- gaseous MoCl5(AsH3)⁺, triplet, in loosely held pieces, cation of: (arsine)pentachloromolybdenum: ωB97X-D3(BJ) E_ZPE 0.910 eV
- gaseous InMe2(NHtBu), name: (tert-butylamido)dimethylindium: ωB97X-D3(BJ) E_ZPE 5.710 eV